low-density a-InGaZnO<sub>4</sub> model with ρ = 5.53 g·cm⁻³, Zn atom (with a share of the trapped electrons; neighbours O at 1.84, 2.06 and 2.11 Å; nearest metal In at 2.43 Å; 3.86 Å from the defect) at an O vacancy holding one H (charge -1; as H on metal; the missing O was bonded to 3 In and 1 Ga; nearest metals Ga at 1.9 Å, In at 2.6 Å, In at 2.7 Å, In at 3.1 Å and Ga at 3.2 Å) by HSE06 on r2SCAN geometries (remark: such values missed their lab check; a learned potential made the glass; metals trap two of the electrons, and in HSE06 such forms are almost never as stable as charge +1; includes a lasting rearrangement of the glass) => quadrupole coupling C_Q of ⁶⁷Zn -31.8 MHz, field-gradient asymmetry η 0.39